Simulation summary

Within HSE06 hybrid DFT, a Si atom (bonded to 3 O at 1.62 to 1.63 Å and 1 Si at 2.55 Å; 1.3 Å from the defect's centre; 5.3 Å into the amorphous SiO2 from the other interface) at an O vacancy (charge 0; 5.5 Å into the amorphous SiO2 from the interface) in a stack of SiO2 on Si0.75Ge0.25(110) pseudomorphic to Si (remark: one small model of the interface) is found to have a ground-state IAO charge of Si of 1.43 e.
A Cl atom (bonded to 3 Pt of the surface) of adsorbed atomic Cl on clean Pt(111) surface (coverage 0.94 × 10¹⁴ cm⁻²) was studied in r²SCAN on r²SCAN+rVV10 geometries, where its Bader charge on Cl in the ground state equals -0.30 e, its Bader atomic charge q(Cl) in the core-hole final state, hole charge counted equals 0.04 e and its increase in the adsorbate's Bader electron population with the core hole (an overestimate of the charge transfer) equals 0.67.
Within r²SCAN+rVV10, the reaction Al-N + NH3 → Al-NH2 + H-N of one molecule with one Al-N bond in vitreous Al3O3N (for one 2.04 Å bond picked to give a low-energy transition state, where N bonded to 4 Al (at 107°, 110° and 112° to the bond) is displaced from Al bonded to 1 O and 3 N) (remark: barely checked against measurements; a learned potential made the glass; other bonds change too; probably about 0.2 eV too low, to judge by coupled cluster on molecules; the search is unsure in glasses with a metal) is found to have a saddle-point energy (isolated molecule + pristine glass taken as zero) of 1.10 eV.
Within HSE06 at r²SCAN's lattice, As on Te's site next to P on Te's site in zinc-blende CdTe (F-43m) (charge +1, Cs symmetry, local vibrational mode: the 2nd highest of 4) is found to have a harmonic mode frequency ω (64-site supercell, Brillouin zone sampled at one point) of 292 cm⁻¹.
Within r²SCAN-D4//ωB97X-D3(BJ), the product complex of the gas-phase reaction Hf(CH3)2Cp2 + Si(OH)3(Si(OH)3) → Hf(Si(OH)3)(CH3)Cp2 + Si(OH)3(CH3) (singlet; second reactant: a molecular model of an oxygen vacancy, which is an Si-Si bond; surface modeled: silica) (remark: not checked against measurements) is found to have an enthalpy relative to the separated reactants at 298 K of -97.1 kJ mol⁻¹.
Within harmonic transition-state theory on rev-vdW-DF2, the elementary step Al(C2H5)3Cl* + RuCl(CO)3* → Al(C2H5)2Cl* + Ru(C2H5)Cl(CO)3* on Al/Ru-terminated RuAl(110) (remark: this method missed its lab check on barriers; a bond is so stretched that an adsorbate may be little more than its pieces; a lower path, on which other bonds change too, may exist; the barrier may be far too high, as the path may not begin at the reactant's lowest pose; only an estimate, as no saddle converged) is found to have a log10(kf/s⁻¹) at 200 °C, per site at unit coverages of -9.6, a log10(kf/s⁻¹) at 300 °C, per site at unit coverages of -5.8 and a log10(kf/s⁻¹) at 400 °C, per site at unit coverages of -3.1.
A complex of a Hf-for-Al substitution and an O vacancy defect (Hf_Al–Vac_O) in corundum (aluminum oxide) (charge 0, spin 1/2, about C1 symmetry, nucleus: O with 4 Al at 1.85 to 2.02 Å, 3.27 Å from the atom with the most spin) was studied in HSE06 hybrid DFT, where its integrated p spin density inside the atomic PAW sphere equals 0.022 electrons.
rupture of the Si-B bond between SiF3 and BH3 in the monoanionic boron-doped silicon cluster by the OH⁻ anion in water (explicit solvation by 3 further H2O, 1 mol dm⁻³ etchant, by an associative mechanism) was studied in ωB97M-V/SMD//B3LYP-D4 (remark: this method missed its lab check; continuum solvation is poor at so high a charge), where its Gibbs free energy change for forming the third intermediate (adduct) from the isolated reactants at 25 °C equals 2.6 kJ mol⁻¹ and its free energy of the product complex with respect to the isolated reactants at 25 °C equals -111.0 kJ mol⁻¹.
An O atom (neighbours Zn at 1.98 Å (which has 4 O), In at 2.10 Å (4 O), Zn at 2.11 Å (4 O), In at 2.17 Å (5 O); 2.49 Å from the defect) at an O vacancy (charge +2; the missing O was bonded to 1 In, 1 Ga and 1 Zn; nearest metals Ga at 2.1 Å, In at 2.5 Å, Zn at 2.5 Å, In at 3.3 Å and Ga at 3.4 Å) in low-density amorphous structure of InGaZnO4 at 4.75 grams per cubic centimetre (1 eV broadening, energies calibrated against the measured ZnO peak) was studied in LAK with a full core hole on r²SCAN geometries (remark: such values missed their lab check; a learned potential made the glass), where its O K-edge absorption onset at a cross section of 0.25 Mb equals 531.60 eV, its O K-edge XAS centroid (528–548 eV) equals 538.37 eV, its 1st peak energy in O K-XANES (of 3 peaks) equals 533.7 eV, its O K-edge absorption peak energy (2nd of 3 peaks) equals 538.8 eV and its E_peak (O K-edge absorption, peak 3 of 3) equals 543.6 eV.
Within r²SCAN+rVV10, a gain peak (mostly the antisymmetric deformation of CH3 bonded to Si) in the infrared difference spectrum (after less before, reacting groups only, field normal to the surface, 20 cm-1 line width) of the step O-H* + SiMe3(NMe2) → O-SiMe3* + HNMe2 on (101)-oriented α-cristobalite SiO2 with 2.4 O–TMS and 2.4 OH surface groups per 100 Å² (cell covering 1.6 square nanometres) (remark: such values missed their lab check in r2SCAN+rVV10; one of several forms of this termination; the product may have lower forms) is found to have a harm. freq. of 1447 cm⁻¹.
a single Zn adatom at a densely packed step edge of Ag(100) was studied in transition-state theory on PBEsol with r²SCAN+rVV10's prefactor (remark: the same calculation in r2SCAN+rVV10 missed its lab check on barriers), where its hopping rate per path for step descent at 25 °C equals 32000 s⁻¹, its hopping rate per path for step descent at 100 °C equals 1.4e+06 s⁻¹, its hopping rate per path for step descent at 250 °C equals 1.1e+08 s⁻¹ and its hopping rate per path for step descent at 400 °C equals 1.2e+09 s⁻¹.
the reaction Ir(C2H4)2(acac)* + O* → Ir(CH3C(O)CC(CH3)O)(C2H4)2* + OH* on Ir(111) precovered with 7.4 O per nm² (1.61 nm² cell, acac: acetylacetonate) was studied in r²SCAN+rVV10//rev-vdW-DF2 (remark: the same calculation in rev-vdW-DF2 missed its lab check on clean surfaces' barriers), where its activation energy relative to the separately adsorbed reactants equals 1.41 eV.
An O atom (bonded to 2 In and 2 Ga; to 1 In and 2 Ga without the defect; 2.85 Å from the defect) at an O vacancy (charge +2; the missing O was bonded to 4 In; nearest metals In at 2.1 Å, In at 2.2 Å, In at 2.4 Å, In at 2.7 Å and In at 3.2 Å) in amorphous In-Ga oxide (In:Ga = 2:1) was studied in LAK on r²SCAN geometries (remark: such values missed their lab check; a learned potential made the glass; the sign means little, as η is near 1), where its ¹⁷O quadrupolar coupling constant C_Q equals -2.77 MHz.
A C atom (bonded to 2 F and C) of intact adsorbed hexafluorobutadiene on bare, unpassivated (100) MgO (coverage 0.71 × 10¹⁴ cm⁻²) was studied in r²SCAN+rVV10 (remark: at best metastable, as a reacted form is lower), where its minimum bond distance r_min(C–F) equals 1.31 Å, its max. C-F bond distance equals 1.32 Å, its r(C-C) equals 1.34 Å and its height along the surface normal, measured from the adsorbate-free slab's topmost heavy atom equals 4.1 Å.
the reaction NHN* → NH* + N* on Rh(100) was studied in RPBE//rev-vdW-DF2, where its activation energy (Ea) relative to the adsorbed reactant state equals 0.82 eV.
Within r²SCAN+rVV10, the reaction O-H* + O-AlMe2* → (O)2AlMe* + CH4 (later ligand exchange; following O-H* + AlMe3 → O-AlMe2* + CH4; the grafted Al is bonded to one O and one OH of the surface) on hydroxylated monoclinic HfO2(-111), with 2.3 terminal OH and 2.3 bridging OH per nm² (1.31 nm² cell) (remark: charges from the smooth valence density) is found to have a Bader charge on the reacting H atom in the transition state of 0.42 e, a Bader charge on the reacting O atom in the transition state of -1.39 e, a Bader charge on the reacting Al atom in the transition state of 2.39 e and a Bader charge on the reacting C atom in the transition state of -0.62 e.
The reaction Hf* + 4 F* + 2 Ga(NMe2)3(g) → Hf vacancy + HfF2(NMe2)2(g) + 2 GaF(NMe2)2(g) at a top Hf atom (originally bonded to 6 F) on HfF4(-111) (1.78 nm² cell) was studied in RPBE//r²SCAN+rVV10 (remark: r2SCAN+rVV10 missed its lab check on which materials etch), where its overall reaction energy per atom removed equals 1.77 eV.
The band of the antisymmetric La-O stretch of OH bonded to three La (mixed with the bend of OH bonded to three La; 2 modes per cell) at the reacting site after the step O-H* + MoO2Cl2 → O-MoO2Cl* + HCl on hydroxylated hexagonal La2O3(0001), with 10.0 OH per nm² (1.2 nm² cell) was studied in DFT (PBEsol) (remark: not checked against measurements; one of several forms of this termination; the product may have lower forms; less sure, as it couples to atoms that were held; rough, from few k-points), where its integrated IR absorption intensity per cell, summed over both in-plane polarisations equals 420 km/mol.
Within ωB97M-V/SMD//B3LYP-D4, Ge–Ge bond rupture on H₂O attack in aqueous medium (germanium represented by the cluster GeH2(GeH3)–GeH3) (extra explicit H2O: 4, medium: pure water, mechanism: direct with no adduct) (remark: this method missed its lab check; ωB97M-V's barriers for Ge and SiGe are far above those from measured etch rates) is found to have a gas-phase electronic contribution to the activation free energy at 25 °C of 185.4 kJ mol⁻¹, a continuum solvation correction ΔΔG_solv to the free-energy barrier at 25 °C of -61.4 kJ mol⁻¹, a ΔZPE term of the free-energy barrier ΔG‡ at 25 °C of -1.7 kJ mol⁻¹, a thermal enthalpy component of the free energy barrier at 25 °C of -0.3 kJ mol⁻¹ and an entropic component of the activation free energy (−TΔS, 25 °C) of 49.7 kJ mol⁻¹.
the gas-phase insertion pathway from Ta(CH3)3Cl2 + SiF2 to Ta(SiF2CH3)(CH3)2Cl2 was studied in PW6B95-D3(BJ) on a saddle from the learned potential OrbMol-v2 (remark: not checked against measurements; DFT didn't confirm this saddle), where its saddle-point electronic energy on the singlet PES relative to the reactant asymptote equals -21.0 kJ mol⁻¹.
Within RPBE on r²SCAN geometries, an V atom occupying an Zr site in amorphous Ni50Zr50 (site-averaged) (remark: not checked against measurements; a learned potential made the glass; only 1 site gave a value; sites were chosen for an easy hop of the host's atom) is found to have a dopant–vacancy pair binding energy, adjacent Zr vacancy, positive if attractive of -0.12 eV and a migration barrier into a neighboring Zr vacancy of 0.64 eV.
Within HSE06 on r²SCAN geometries, an O atom (bonded to 1 In and 2 Ga; 2.83 Å from the defect) at an O vacancy (charge 0; the missing O was bonded to 3 Ga; nearest metals Ga at 1.4 Å, Ga at 1.7 Å, Ga at 2.4 Å, Ga at 3.5 Å and In at 3.6 Å) in amorphous In-Ga-Zn-O (In:Ga:Zn = 1:4:1) (remark: such values missed their lab check; a learned potential made the glass) is found to have a ¹⁷O quadrupolar coupling constant C_Q of 4.63 MHz.
Within RPBE ΔSCF on r²SCAN+rVV10 geometries, an N atom (in C12H35HfN4; bonded to H, 2 C and Hf; donating an H bond to O; one of 3 alike) of reacted Hf(NEtMe)4 (turned into C12H35HfN4 (with H3 from the slab, on O)) on TiN(111), with a full layer of O in the places of the next N, and H on one O in three (coverage 0.62 per nm²) (remark: not checked against measurements; an idealized termination; other products may be lower; the hole is probably overscreened in this small cell) is found to have a core-level N 1s binding-energy shift (relative to N bonded to 2 C and Hf in gaseous Hf(NEtMe)4, after adding the adsorbate-free surface's work function) of 1.51 eV.
HfC (Fm-3m) (in shear on (111) along [11-2], other stresses relaxed) was studied in r2SCAN meta-GGA, where its stored elastic energy under 1.4% shear deformation equals 1.6 meV per atom, its stored elastic energy under 3.5% shear deformation equals 9.8 meV per atom, its stored elastic energy under 7% shear deformation equals 39.5 meV per atom, its stored elastic energy under 10.5% shear deformation equals 88.8 meV per atom, its stored elastic energy under 14% shear deformation equals 156.8 meV per atom and its stored elastic energy under 17.5% shear deformation equals 242.2 meV per atom.